Computed values

With r²SCAN, we obtain for a Zn atom (with a share of the trapped electrons; neighbours O at 1.92, 2.09 and 2.09 Å; nearest metal Zn at 2.32 Å; 2.51 Å from the defect) at interstitial H (charge -1; as a hydroxyl; nearest metals Zn at 2.4 Å, Zn at 2.4 Å, Zn at 2.5 Å, Zn at 2.5 Å and Ga at 2.6 Å) in low-density amorphous structure of InGaZnO4 at 4.75 grams per cubic centimetre (remark: not checked against measurements; a learned potential made the glass; it may ionize in a larger cell; metals trap two of the electrons, and in HSE06 such forms are almost never as stable as charge +1; without the cell's charged background, about 0.2 eV higher per unit of positive charge; with the core hole its sign may differ) an initial-state Zn 1s core-level shift (CLS) from the mean Zn binding energy in the defect-free film of 0.37 eV and an initial-state Zn 1s core-level shift (CLS) from the same atom's binding energy in the pristine structure of 0.24 eV.